PBEsol gives Ni2CuZn2Si (nickel copper zinc silicide) [P4/mmm] a density of 8.14 g/cm³, an energy above competing phases of 30 meV/atom and a states at Fermi level of 0.34 per eV per atom.

r2SCAN+rVV10 predicts that Tl3Ga3SiSe8 [P-42c] has a mean surface energy of the equilibrium shape of 0.36 J/m², a share of the equilibrium shape on its main form of face of 34 %, a flatness of the equilibrium shape of 1, an elongation of the equilibrium shape of 2.34, a sphericity of the equilibrium shape of 0.87 and a formation energy of a 5 nm particle of -0.566 eV per atom.

r2SCAN+rVV10 gives the (110) face of K4SnSe4 (potassium tin selenide) [P-42_1c] a surface energy of 0.28 J/m2.

r2SCAN+rVV10 predicts that the (001) surface of BiGaF8 [C2/m] has a semilocal ionisation energy of 11.00 eV and a semilocal electron affinity of 7.64 eV.

r2SCAN+U predicts that 6H-SrMnO3 has a density of 5.56 g/cm³ and an energy above competing phases of 7 meV/atom.

r2SCAN+U gives La2CoFeO6 (lanthanum cobalt iron oxide) [R-3] a net moment of 0.50 μB/atom.

r2SCAN gives the (011) surface of Tm3Pt3Ga8 [Immm] a surface energy of 1.33 J/m2.

r2SCAN gives HfS [P63/mmc] a density of 10.06 g/cm³, a cohesive energy of 6.04 eV/atom and a states at Fermi level of 0.239 per eV per atom.

r2SCAN gives BaIrSi3 (barium iridium silicide) [I4mm] a shear modulus of 57 GPa and a Young's modulus of 146 GPa.

r2SCAN predicts that intermetallic LaPtIn [P-62m] has a shear modulus of 31 GPa and a Young's modulus of 85 GPa.

r2SCAN+rVV10 gives K3CaY3Sc6Ni6Bi8Se3 [P3m1] a volume of 25.6 Å³/atom.

r2SCAN gives Ag3Cd2Al3 [P3m1] a net moment of 0.00 μB/atom.

r2SCAN+rVV10 predicts that NaLa2Sb2Se2I(001) [P4/nmm] has a surface energy of 0.20 J/m2.

the study of adsorption in BEEF-vdW (on RPBE's structures) gives the (101) surface of Ni2B [I4/mcm] a spread of the adsorption energy of H over BEEF-vdW's ensemble of 0.06 eV.

r2SCAN+rVV10 predicts that Y3AsSe3 [Immm] has an energy of formation of -2.04 eV/atom.

r2SCAN+U predicts that Cr3VO6 (chromium vanadium oxide) [R-3] has a shear modulus of 114 GPa and a Young's modulus of 294 GPa.